Computed values

r²SCAN ΔSCF on r²SCAN+rVV10 geometries run on (2×2)-O_hcp/Ru(0001) at θ_O = 0.25, surface Ru atom (bonded to O and 9 Ru, and to Ru of the adsorbate; 1.1 Å below the adsorbate-free surface's top heavy atom) beside the adsorbed product of the step RuCp2 → Ru(C5H5)* + C5H5*, surface concentration Γ = 0.99 nm⁻² (remark: its lab check passed, but had no case like this; the product may have lower forms) finished: binding energy E_b of the ruthenium 3d5/2 level with respect to the Fermi energy after calibration to one experimental line = 280.09 eV, Ru 3d5/2 BE shift from the substrate signal = 0.10 eV, initial-state part of BE(Ru 3d5/2) − BE(substrate Ru 3d5/2) = 0.17 eV, final-state contribution to the Ru 3d5/2 core-level shift relative to the substrate peak = -0.07 eV